Calculated properties

PBE0-D3(BJ) predicts that the gas-phase reaction Ni(CO)3(PEt3) → Ni(CO)2(PEt3) + CO has a Ni-C internuclear distance to the outgoing ligand in the undissociated reactant of 1.779 Å, a sum of Wiberg-Mayer bond orders to the leaving ligand of 0.67, a k_rel (relaxed force constant) of the bond undergoing dissociation of 255 N/m, a Bader fragment charge of the leaving ligand before dissociation of -0.20 e and a ΔE_elec for dissociation into unrelaxed fragments of 188 kJ mol⁻¹.